At the HISS level, the H_i–B_Si pair in beta-trisilicon tetranitride (total magnetization (μB): 1 for q = -1, 0 for q = -2, metastable minimum for q = -2) (remark: one charge is never the lowest (negative U); it has rearranged away from the named sites; the pair isn't bound at some charges; such values missed their lab check) shows a relaxation energy in charge state -1, from the equilibrium geometry of charge state -2 of 2.41 eV and a relaxation energy in charge state -2, from the equilibrium geometry of charge state -1 of 1.73 eV.
At the HISS level, a C_i center in corundum (aluminum(III) oxide) (total magnetization (μB): 0 for q = +4, 1 for q = +3, metastable minimum for q = +3) (remark: the same atoms are lower as another defect; an unsure charge correction; such values missed their lab check) shows a relaxation energy in charge state +4, from the equilibrium geometry of charge state +3 of 2.14 eV, a Huang–Rhys S of the final charge state +4 after a vertical transition at the geometry of charge state +3 of 43, an effective phonon energy ħΩ in charge state +4, along the +4/+3 configuration coordinate of 44 meV, an effective phonon energy ħΩ in charge state +3, along the +4/+3 configuration coordinate of 45 meV and a luminescence band width at 0 K for capture of a hole by the defect with charge +3 of 0.80 eV.